First-principles data

HSEsol run on ScGeBiTe₄, two-dimensional (2D) nanosheet, isotropic in-plane strain of +0.75% finished: calculated bandgap energy = 1.20 eV
HSE06 run on Cd₂SnSe₃S (space group P1) finished: calculated bandgap energy = 1.84 eV
r2SCAN-L run on Sc₄RhCu₂In (space group R-3m), under +4.5% shear between [0001] and [1-100] finished: calculated bandgap energy = 0.00 eV
HSE06 run on Rh4NiFe5 (space group P3m1) finished: calculated bandgap energy = 0.00 eV
WC run on ZrTa₂Mo₂C₅ (space group C2/m), biaxially strained by +3% in the (100) plane finished: calculated bandgap energy = 0.00 eV
HSE03 run on Pb₅SnS₅Te (space group P3m1), biaxially strained by -1.5% in the (0001) plane (remark: doubtful: the gap is so narrow that the bands may be crossed or inverted) finished: calculated bandgap energy = 0.13 eV
TASK run on Sc8ZrP6 (space group R-3), at 1.5 GPa finished: calculated bandgap energy = 0.00 eV
OFR2 run on Cd3WN4 (space group I-42m) finished: calculated bandgap energy = 0.99 eV